DFT results

1. unmodified (001) face of monoclinic-phase HfO2, etch step *HfF2 + HF(g) → *HfF2-F + H (on 1 O) (HF splitting its H-F bond; once the site has reacted with 2 HF), 1.06 nm^2 surface supercell: HSE06-D3(BJ)//r²SCAN+rVV10 (remark: not checked against measurements; other bonds change too; the surface is metastable, as it has a lower form) ΔE of the same dissociation (separated reactants → most stable product found, not necessarily bonded as written) -1.47 eV
2. bare anatase TiO2(101), etch step *TiF + HF(g) → *TiF-F + H (on 1 O) (HF splitting its H-F bond; once the site has reacted with 1 HF), 1.16 nm² cell: HSE06-D3(BJ)//r²SCAN+rVV10 (remark: not checked against measurements; other bonds change too) ΔE of the same dissociation (separated reactants → most stable product found, not necessarily bonded as written) 0.10 eV
3. fluorinated monoclinic ZrO2(-111), with 18.0 F per nm², etch step *ZrF5 + HF(g) → *ZrF5-F + H (on 1 O) (HF splitting its H-F bond), supercell cross-section 1.33 nm²: r²SCAN+rVV10 (remark: not checked against measurements; other bonds change too; the surface is metastable, as it has a lower form) energy of the same dissociation (from the separated reactants to its lowest product found, which may be bonded otherwise than in the equation) 0.12 eV
4. amorphous InGaZnO4 with 6.9 OH per nm², etch step HCl(g) → Cl (held as an anion, near the surface but with no covalent bond to it) + H (on 1 O) (HCl splitting its H-Cl bond, starting over Ga and O), 1.16 nm² cell: rev-vdW-DF2//r²SCAN+rVV10 (remark: not checked against measurements; one patch of a glass that a learned potential made; other bonds change too; the surface is metastable, as it has a lower form) ΔE of the same dissociation (separated reactants → most stable product found, not necessarily bonded as written) -1.78 eV
5. amorphous Al2O3 slab carrying 7.2 F atoms per nm² of surface, etch step *AlF2 + HCl(g) → *AlF2-Cl + H (on 1 O) (HCl splitting its H-Cl bond), Al site starting with two Al–F bonds (1.65, 1.72 Å) and two Al–O bonds (1.79, 1.82 Å), 1.11 nm² periodic cell: RPBE//r²SCAN+rVV10 (remark: not checked against measurements; one patch of a glass that a learned potential made; one site of one small amorphous model; other bonds change too; the surface is metastable, as it has a lower form) energy of the same dissociation (from the separated reactants to its lowest product found, which may be bonded otherwise than in the equation) -1.37 eV
6. fluorinated wz-ZnO(10-10), 11.9 F nm⁻², etch step *ZnF2 + HF(g) → *ZnF2-F + H (on 1 O) (HF splitting its H-F bond), 1.34 nm^2 surface supercell: HSE06-D3(BJ)//r²SCAN+rVV10 (remark: not checked against measurements; an adsorbed atom ends beneath the surface; other bonds change too; the surface is metastable, as it has a lower form) ΔE of the same dissociation (separated reactants → most stable product found, not necessarily bonded as written) -0.90 eV